r2SCAN meta-GGA predicts that Ca7AlRu16O48 in Cm, No. 8 (remark: the magnetic order is undecided) has a maximum on-site magnetic moment of 1.43 Bohr magnetons, a saturation magnetization of 0.15 T and an energy by which FM order is favored over the best competing order of -117 meV per magnetic atom.

r2SCAN meta-GGA gives Ag2GeTeS2 in Cc, No. 9 a D_calc of 5.27 g/cm^3 and a cohesive energy per atom of 3.20 eV/atom.

GGA-PBEsol predicts that a neutral vacant In site in L21 DyAg2In (remark: 4f moments left out) has a vacancy-induced Δμ_tot of 0.00 Bohr magnetons.

r2SCAN+rVV10 gives a (311) slab of barium indium niobate in Fm-3m, No. 225 a surface energy per unit area of 1.5 J m-2.

r2SCAN+rVV10 gives TiV2O4 in C2/m, No. 12 an average volume per atom of 10 A^3/atom.

r2SCAN meta-GGA gives the (41-50) surface of Ce3Rh4 in R-3 a work function of 3.3 eV.

r2SCAN meta-GGA gives a (114) slab of CrNi12Zn3 in P4/mmm, No. 123 a surface energy per unit area of 2.0 J m-2.

r2SCAN meta-GGA gives YBi12O20 in I23, No. 197 a calculated E_gap of 0.0 eV.

r2SCAN meta-GGA predicts that Nb2MoB2 in P4/mbm has a bulk modulus B0 of 274 GPa.

r2SCAN meta-GGA gives a (100) slab of Hf2Cu2In in P42/mnm, No. 136 a work function of 3.9 eV.

r2SCAN+U gives Ca4MgFe3O8 in P-4, No. 81 an E_form of -2.5 eV/atom.

r2SCAN meta-GGA gives a neutral O vacancy in HfSn2O6 in Pbcn a vacancy-induced Δμ_tot of 0.00 Bohr magnetons.

r2SCAN meta-GGA gives AlSiCN in Pmn21, No. 31 an E_form of -0.9 eV/atom.

r2SCAN meta-GGA gives a (111) slab of Nb2As4O15 in P21, No. 4 a surface energy per unit area of 0.7 J m-2.

r2SCAN+U gives ordered Ca4Hg0.5Zn0.5Fe3Si8O24 in C2, No. 5 an E_form of -2.9 eV/atom.

HSE06 with independent particles gives MgAl2GeN4 in Pmn21, No. 31 (wavelength: 589) an optical absorption coefficient at 589 nm (HSE06 bands) of 0 per μm, a HSE06 high-frequency dielectric constant in the independent-particle approximation of 4.07 and an Abbe number νd calculated with HSE06 bands of 38.9.